Calculated properties

With PBE, we obtain for Cu2GaScO4 [P-3m1] a V/N of 12.3 Å³ per atom.
With SevenNet-l3i5+D3(BJ) (machine-learned potential), we obtain for SbVBr8 [P2] (biaxial ε_∥ = -4.5%, (010) plane) a V/N of 29.7 Å³ per atom.